DFT results

Compound; Space group; Functional; Volume per atom [Å^3/atom]
AgCa2PdZn; C2/c; HSE06; 23.1